YMgPd2In4 (space group Amm2) by DFT-r2SCAN → nearest neighbours (Pd–In) 2.73 Å, nearest neighbours (Mg–Pd) 2.83 Å, nearest neighbours (Y–Pd) 2.90 Å
ScPd14Cu (space group P4/mmm) by DFT-r2SCAN → nearest neighbours (Pd–Cu) 2.74 Å, nearest neighbours (Pd–Pd) 2.74 Å, nearest neighbours (Sc–Pd) 2.75 Å
PbCuF5 (space group P-1) by r²SCAN+U → nearest neighbours (Cu–F) 1.86 Å, nearest neighbours (Pb–F) 2.21 Å
Rb4SiO4 (space group P-1) by DFT-r2SCAN → nearest neighbours (Si–O) 1.66 Å, nearest neighbours (Rb–O) 2.69 Å
La2YIr2 (space group P4/mbm) by DFT-r2SCAN → nearest neighbours (La–Ir) 2.96 Å, nearest neighbours (Y–Ir) 2.97 Å
BaAuGa (space group P-6m2) by DFT-r2SCAN → nearest neighbours (Au–Ga) 2.66 Å, nearest neighbours (Ba–Au) 3.52 Å
MnTi2NbO8 (space group Cmmm) by r²SCAN+U → nearest neighbours (Ti–O) 1.88 Å, nearest neighbours (Mn–O) 1.96 Å, nearest neighbours (Nb–O) 1.97 Å
Ag3O (space group P21/m) by DFT-r2SCAN → nearest neighbours (Ag–O) 2.33 Å